Computed values

We ran transition-state theory on optB88-vdW//r2SCAN+rVV10 on the reaction O-H* + HfCl4 → O-HfCl3* + HCl at a full inhibitor layer of trimethoxy(propyl)silane (bound by Si(nPr)(OMe)3 + H* → SiC5H13O2* + CH4O; 2.8 per nm²) on amorphous SiO2 with 4.1 OH per nm² (1.45 nm² cell, gas at 10 Pa) (remark: not checked against measurements; an unconfirmed saddle; one patch of a glass that a learned potential made; the slab has a lower form; with estimated vibrations) and found that its Ea(from adsorbed state, 250 °C) in the Arrhenius rate law is 1.19 eV, its log10 of the first-order rate constant for reaction of the adsorbed species, in s⁻¹, at 250 °C is 1.7, its log10 of the reverse rate constant in s⁻¹ at 250 °C is 9.7 and its log10 of the reaction probability per surface collision at 250 °C is -7.7.